r²SCAN+rVV10 gives CePtBi [F-43m] a computed bandgap of 0.14 eV.

HSE predicts that CsTl2NbS4 [I-42m] has a computed bandgap of 3.17 eV.

r²SCAN+rVV10 predicts that Cs4H2BrF [Imma] has a computed bandgap of 3.42 eV.

r²SCAN+U+rVV10 predicts that Cu3PdCl8 [C2/m] has a computed bandgap of 0.62 eV.

HSE predicts that CaNi2O4 [P-1] has a computed bandgap of 2.35 eV.

HSE predicts that HfNi5Si [P4/mmm] has a computed bandgap of 0.00 eV.

HSE predicts that NH5FeP3O10 [C2/c] has a computed bandgap of 4.18 eV.

r²SCAN predicts that Sr3Al2Ge4 [C2/m] has a computed bandgap of 0.00 eV.

r²SCAN gives Ti6Ni5Cu [P-1] a computed bandgap of 0.00 eV.

HSE predicts that Li2CaP2O7 [R32] has a computed bandgap of 6.93 eV.

r²SCAN+U predicts that Cs2UBr6 [Fm-3m] has a computed bandgap of 1.70 eV.

HSE predicts that PrAuSn [P63/mmc] (remark: 4f levels left out) has a computed bandgap of 0.00 eV.